DFT results

BN in F-43m, vacancy–O defect pair (V_B–O_N), charge +1, spin 3/2, about C3v symmetry, nucleus: O with 3 B at 1.55 Å, part of the defect, 2.81 Å from the atom with the most spin by hybrid DFT (HSE06) (remark: a state with opposed spins is lower; not HSE06's ground state) -> isotropic part of the ¹⁷O hyperfine tensor -9.14 MHz, A_dip(¹⁷O) (A∥ = A_iso + 2A_dip) -3.15 MHz, ¹⁷O quadrupole coupling constant 6.34 MHz, electric field gradient asymmetry parameter 0.00, spin density integrated over the atom's Voronoi cell 0.057 electrons, Ns↑ − Ns↓ in the atom's PAW sphere 0.004 electrons
water attack on Si(OH)3-F with Si–F bond rupture in aqueous media, 1 M etchant, no further explicit water, associative path by r2SCAN-D4/SMD//B3LYP-D4 (remark: this method missed its lab check; the change with temperature is unreliable) -> log10 of the per-bond transition state theory rate in s⁻¹ at 80 °C in pure H2O -6.7, log10 of the per-bond transition state theory rate in s⁻¹ at 160 °C in pure H2O -4.0
CO occupying one S site in an unsupported 1T-phase HfS2 monolayer by dielectric-dependent range-separated hybrid r2SCAN (remark: a charge is only barely stable; such values missed their lab check) -> (-1/-2) double acceptor level above the valence band 2.11 eV, (-1/-2) double acceptor level below the conduction band 0.94 eV, position of the -1/-2 defect transition level relative to E_vac -5.38 eV
hydrolytic Ge–O scission in aqueous acid (H3O⁺) of the Ge(OH)F2-OSiH3 cluster representing the oxide of SiGe, associative attack at 1 molar etchant, with 3 more water molecules included explicitly by ωB97M-V/C-PCM//B3LYP-D4 (remark: this method missed its lab check; the change with temperature is unreliable; probably too high, as the hydronium must stay beside the bond) -> log10 k (Eyring, per bond, k in s⁻¹, 80 °C, 1 M etchant) 1.3, log10 k (Eyring, per bond, k in s⁻¹, 160 °C, 1 M etchant) 1.3
the aqueous cleavage of the Si-O bond of Si(NH2)(OH)2-OSiH3 (a cluster model of silicon oxynitride) by water (helped by NH3), 3 further explicit waters, etchant at 1 mol/L, associative path by LC-ωPBE-D3(BJ)/SMD//B3LYP-D4 (remark: this method missed its lab check) -> complexation free energy at 25 °C (reactant complex minus separated reactants) 22.3 kJ mol⁻¹, relative Gibbs energy of TS1 (Si-O bond forming and H transfer, 25 °C, separated reactants taken as zero) 43.5 kJ mol⁻¹, Gibbs free energy of the intermediate (adduct) relative to the separated reactants at 25 °C 9.4 kJ mol⁻¹, ΔG‡(TS2) with respect to the separated reactants for Si–O bond scission at 25 °C 54.8 kJ mol⁻¹, Gibbs energy ΔG of the post-reactive complex relative to the reactants at infinite separation (25 °C) 25.1 kJ mol⁻¹
Sr-substituted polar orthorhombic HfO2 with Sr on 6.25% of cation sites and 3.12% of the O sites vacant to compensate it, film orientation (111), biaxial strain +2%, one Hf30Sr2O62 SQS, switching path: uniform, via Pbcm, oxygen through the cation planes by r2SCAN+rVV10 (remark: this method missed its lab check; the polar phase is strongly distorted; real films switch at far lower fields) -> forward intrinsic coercive field (maximum-slope estimate from the switching path) 18.2 MV/cm, homogeneous-switching coercive field from the path's steepest slope, backward 18.3 MV/cm
amorphous GaZnO_x (Ga/Zn = 5/1), O atom (bonded to 2 Ga and 1 Zn; 2.92 Å from the defect) at an O vacancy with one H 2.9 Å away (charge -1; as H on metal; the missing O was bonded to 3 Ga; the metals nearest to the vacant site are Ga at 1.6 Å, Ga at 1.6 Å, Ga at 2.1 Å, Ga at 3.4 Å and Ga at 3.4 Å) by HSE06 on r2SCAN geometries (remark: such values missed their lab check; a learned potential made the glass; metals trap two of the electrons) -> ¹⁷O quadrupole coupling C_Q (eQV_zz/h) 4.96 MHz
hydroxylated anatase TiO2(001), with 4.7 terminal OH per nm², reaction OH* + MeOH → OMe* + H2O (surface group's replacement), 1.28 nm² cell by r2SCAN+rVV10 (remark: not checked against measurements) -> pre-reaction adsorption energy, negative when bound -0.82 eV, ΔE_rxn from the separated reactants to the separated products -0.21 eV, ΔE_rxn from the separated reactants to the adsorbed products, prior to desorption -0.62 eV, energy required to desorb the gaseous product 0.41 eV
tetragonal BaTiO3 in P4mm, Ca on Ba's site by r2SCAN with HSE06 band edges (remark: the perfect host is probably unstable at 0 K; the carriers may be the host's own; a charge may not be stable; the host's gap is unsure; the carriers probably lie mostly on the host's atoms) -> (+2/0) transition level above the valence band 0.43 eV, (+2/0) transition level below the conduction band 2.87 eV
bare W(110), reaction AlMe2(OiPr) → AlMe(OiPr)* + Me* (dissociative adsorption), 1.13 nm² cell by r2SCAN+rVV10 (remark: not checked against measurements) -> pre-reaction adsorption energy, negative when bound -2.99 eV, reaction energy from separated reactants to product -3.25 eV, reaction energy relative to the separated reactants, product at the best site found -3.57 eV
NiAl in Pm-3m, Be diffusing by the vacancy mechanism, Ni-site substitutional–vacancy pair, vacancy also on the Ni site by PBEsol on r2SCAN geometries (remark: the same calculation in r2SCAN missed its lab check; an upper bound) -> Ea for diffusion at constant cv 2.41 eV
monoclinic HfO2, Li–In defect pair (Li_i–In_Hf), lowest-energy structure taken separately for each charge by DD-r2SCAN (remark: not checked against measurements) -> defect relaxation volume for q = 0 5.4 Å3, strain derivative of the formation energy in charge state 0 under tensile biaxial strain in the (001) plane -71 meV/%, strain coefficient of the formation energy for uniaxial stress along [100], tension positive, charge state q = 0 -56 meV/%
hydroxylated bixbyite In2O3(111), with 3.4 bridging OH per nm², C atom (in C5H7O2; bonded to 3 H and C; one of 2 alike) of reacted acetylacetone (enol) (split into C5H7O2 (on In) and H (on O)), coverage 0.56 per nm² by r2SCAN ΔSCF on r2SCAN+rVV10 geometries (remark: not checked against measurements; other products may be lower) -> C 1s core-level shift relative to C bonded to 3 H and C in gas-phase Hacac, averaged over 2 such atoms -1.65 eV, initial-state part of the C 1s shift (relative to C bonded to 3 H and C in gaseous Hacac, a mean over 2 such atoms) -0.49 eV, final-state (screening) part of the C 1s shift (relative to C bonded to 3 H and C in gaseous Hacac, a mean over 2 such atoms) -1.16 eV
VSi2 in P6222, B trapped at a vacancy of V, B coordination: 4 Si + 3 V by PBEsol on rescaled r2SCAN geometries (remark: not checked against measurements) -> ZPE-uncorrected E_bind(B_i–vacancy) with attraction taken as positive 0.35 eV, trapping energy of interstitial boron at the vacancy (positive if trapping is favourable, including r2SCAN zero-point energy) 0.35 eV
NO adsorbed on Mo(110) precovered with 1.1 PhMe per nm², surface cell area 1.75 nm² by r2SCAN+rVV10//rev-vdW-DF2 (remark: the same calculation in rev-vdW-DF2 missed its lab check on clean surfaces; the clean surface's cell may differ in width) -> change in adsorption energy relative to the clean surface (positive = weaker binding) -0.05 eV
Ru(C2H5)Cp(CO)2* → Ru(CH3CH)Cp(CO)2* + H* on Ru(0001) with 5.0 co-adsorbed C2H5 per nm², surface cell area 1.59 nm² by harmonic transition-state theory on optB88-vdW//rev-vdW-DF2 (remark: the same calculation in rev-vdW-DF2 missed its lab check on clean surfaces' barriers; the layer rearranges into a higher form than its reference, and a lower one may exist; the search may have missed a lower arrangement of the layer; any barrier to entering the layer is left out; may be too fast, as any rise to the separated fragments isn't counted) -> log10 of the reactive uptake coefficient at 300 °C, excluding site blocking by the layer -1.2
(0001) surface of β-Si3N4 covered by 6.0 NH2 and 6.0 NH per nm², reaction N-WCl4* + N2H4 → N-WCl3(NHNH2)* + HCl (co-reactant's ligand exchange; following N-H* + WCl5 → N-WCl4* + HCl; the grafted W is bonded to one N of the surface; one surface proton has also moved), 1.50 nm² surface cell by r2SCAN+rVV10 -> length of the newly formed W-N bond in the product 2.06 angstrom
H/Ge(100)-(2×1) (1 ML, one H per dimer atom), surface Ge atom (bonded to H and 2 Ge, and to C of the adsorbate; 0.1 Å above the adsorbate-free surface's top heavy atom) beside reacted InMe3 (split into C2H6In (on Ge) and CH3 (on Ge)), adsorbed at an areal density of 0.78/nm² by r2SCAN on r2SCAN+rVV10 geometries (remark: other products may be lower) -> ground-state Bader charge of Ge 0.67 e, Q_Bader of Ge (final state, incl. core-hole charge) 0.44 e
orthorhombic Hf0.5Zr0.5O2 sandwiched between two TiN(111) electrodes with 5.6 extra O/nm², added O atom (bonded to 2 Ti at 2.01 to 2.20 Å and 2 Zr at 2.18 to 2.28 Å; 1.5 Å into the orthorhombic Hf0.5Zr0.5O2 from the electrode's outer plane that the polarization points away from) at interstitial O (1.5 Å into the orthorhombic Hf0.5Zr0.5O2 from the electrode's outer plane that the polarization points away from) in a stack by LAK ΔSCF on r2SCAN geometries (remark: atoms' shifts narrowly missed their lab check; one small model of the interface; the oxide has a head-to-head domain wall; includes a wider rearrangement of the stack; atoms move off their sites; the shift's zero is unsure by a few tenths of an eV) -> ΔBE O 1s vs. the mean reference line at 3 to 5.5 Å from the metal in pristine o-Hf0.5Zr0.5O2 -1.28 eV
isolated Fe atom on pristine W2N(001) (tetragonal, prototype β-Mo2N) by r2SCAN+rVV10 (remark: this method missed its lab check on metal adatoms; the adatom is only metastable, as it can enter the surface; the adatom is metastable, as it's lower once it enters or rearranges the surface; the slab's magnetism may be an artefact; the surface is metastable, as it has a lower form) -> energy change on adsorbing an isolated atom on the surface (negative if bound) -4.295 eV
zinc-blende GaAs in F-43m, O on As's site next to a vacancy of Ga, net spin 1 μB at charge -1 and 0 μB at charge -2 by HISS (remark: such values missed their lab check) -> vertical emission energy for radiative electron capture at charge state -1 0.65 eV, Franck-Condon photoionization energy for electron release from charge -2 1.26 eV, vertical optical emission energy, defect to valence band, charge -2 before capture 0.46 eV, vertical excitation energy from the VBM to the defect level, initial charge state -1 1.07 eV
baddeleyite (ZrO2), Ta–Sc defect pair (Ta_Zr–Sc_Zr), charge -1, spin 1/2, about C1 symmetry, nucleus: O with 3 Zr at 2.15 to 2.27 Å and 1 Ta at 2.16 Å, 2.16 Å from the atom with the most spin by hybrid DFT (HSE06) -> isotropic part of the ¹⁷O hyperfine tensor 0.90 MHz, A_dip(¹⁷O) (A∥ = A_iso + 2A_dip) -3.77 MHz, ¹⁷O quadrupole coupling constant -1.09 MHz, electric field gradient asymmetry parameter 0.89, spin density integrated over the atom's Voronoi cell 0.038 electrons, integrated p spin density inside the atomic PAW sphere 0.007 electrons
CO adsorbed on a hydroxylated MgO(111) surface with a bridging OH density of 13.1 nm⁻², molecularly adsorbed at 1.09 per nm² by r2SCAN+rVV10 -> surface deformation energy 0.01 eV, energy cost of distorting the adsorbate from its free geometry to its adsorbed geometry 0.00 eV, adsorbate-surface interaction energy E_int at the adsorbed geometry -0.14 eV, change in nonlocal dispersion energy on adsorption -0.08 eV, ZPE change on adsorption 0.02 eV, highest harmonic ν̃ of the adsorbate 2183 cm⁻¹
HfZrO4 in Pc, W–Al defect pair (W_Hf–Al_Hf), polar orthorhombic phase, Hf and Zr in alternate (001) planes, charge -1, spin 1, about C1 symmetry, nucleus: O with 1 W at 1.98 Å and 2 Zr at 2.03 to 2.12 Å, 1.98 Å from the atom with the most spin by hybrid DFT (HSE06) -> smallest-magnitude principal value of the ¹⁷O hyperfine tensor 1.48 MHz, intermediate-magnitude principal value of the ¹⁷O hyperfine tensor -4.18 MHz, largest-magnitude principal value of the ¹⁷O hyperfine tensor 6.91 MHz, core correction A1c to the ¹⁷O Fermi-contact hyperfine coupling 1.98 MHz